Calculated properties

- Pt3Au (R-3m), neutral C interstitial, 36-atom cell: DFT-PBEsol (remark: doubtful: it relaxed to a cell whose proportions differ from the given one's by over 8%) density of states within about 0.4 eV of the Fermi energy 1.047 states/eV per atom
- YNi2Zn (Pmma), Pd substituting for Ni (11-fold site), 25% Pd: BEEF-vdW density of states within about 0.4 eV of the Fermi energy 0.696 states/eV per atom
- tetragonal CaPt4Ge2 (P4_2/mnm), neutral Ge self-interstitial, 28-atom simulation cell: HISS density of states within about 0.4 eV of the Fermi energy 0.286 states/eV per atom
- hexagonal Ta3Nb2N5 (P-6m2), neutral missing N atom (next to 3 Nb and 3 Ta), 40-atom simulation cell: DFT-PBEsol density of states within about 0.4 eV of the Fermi energy 0.204 states/eV per atom
- tetragonal Pd9Au2Zn (P4/mmm), Pt at the Pd position (site 2 of 4), 1-in-36 replacement: hybrid DFT (HSE06) density of states within about 0.4 eV of the Fermi energy 0.714 states/eV per atom
- trigonal PtBi2 (platinum dibismuthide) (P-3m1), Sb at the Bi position, Sb doping level: 5.56%: DFT (r2SCAN) density of states within about 0.4 eV of the Fermi energy 0.555 states/eV per atom
- Cr3Si-type triniobium aluminide, Co at the Nb position, 1-in-24 replacement: r²SCAN+rVV10 density of states within about 0.4 eV of the Fermi energy 1.073 states/eV per atom
- Sc2CuGa2 (P4/mbm), neutral Sc vacancy, 30-atom cell: hybrid DFT (HSE06) density of states within about 0.4 eV of the Fermi energy 0.535 states/eV per atom